* Sn₃ZnO₄ (space group #25), Pmm2 order with 45% unlike pairs: B3LYP (remark: doubtful: it includes the strain energy of another functional's geometry) configurational energy relative to the ordered Pmm2 structure containing 35% unlike pairs 0.026 meV/atom